Within r2SCAN with spin–orbit coupling, electrons in PrAlH6 in R-3m is found to have a max. power factor/τ (Seebeck magnitude ≥ 100 μV/K, T = 300 K) of 14 ×10¹⁰ W/(m K² s).